formula  symmetry  system  method  remark  result
cadmium mercury telluride CdHg$_{5}$Te$_{6}$  C2, #5  ε$_{biax}$ = +1% in the (001) plane  LDA  doubtful  electron band mass 0.27 m₀
RhCo$_{2}$Ni intermetallic  Pmm2, #25  -  vdW-DF-C09  -  magnetic moment 1.2 μB per atom
Mn$_{3}$CoNi$_{4}$ intermetallic  Cmmm, #65  -  MACE-MPA-0 (machine-learned potential)  doubtful: it relaxed to a cell whose proportions differ from the given one's by over 8%  compression modulus 133 GPa
hafnium niobium carbide HfNbC$_{2}$  P4/mmm, #123  ε$_{biax}$ = +1.5% in the (001) plane  PET-OMat-S (machine-learned potential)  without LO-TO splitting  highest-frequency Γ mode without LO–TO splitting 609 cm⁻¹